First-principles data

SevenNet-0 (machine-learned potential) run on CuGeF6 in P-3 finished: ΔEf = -1.88 eV per atom
MACE-MPA-0 (machine-learned potential) run on SnHgZn2Te2Se2 in P1 finished: ΔEf = -0.36 eV per atom